formula; functional; Ru-P distance to the leaving ligand in the reactant [Å]; total Wiberg-Mayer bond order to the leaving ligand; relaxed force constant of the bond that breaks [N/m]; Bader charge on the leaving ligand in the reactant [e]; electronic dissociation energy to unrelaxed fragments [kJ/mol]
gas-phase reaction Ru(PF3)5 → Ru(PF3)4 + PF3; PBE0-D3(BJ); 2.235; 0.69; 218; 0.07; 254